AlGaPAs (space group Pmc21) was studied in HSE06@PBE, where its calculated direct gap E$_g$,dir equals 2.014 eV. Within PBE+U, Ag2VAsO6 (space group P-1) is found to have a V/N of 14.1 Å^3/atom.